Simulation summary

| Crystal | Theory | N(E) within ~0.4 eV of E_F [states/eV per atom] |
|---|---|---|
| hexagonal Ti5Si3 | r2SCAN-L | 0.701 |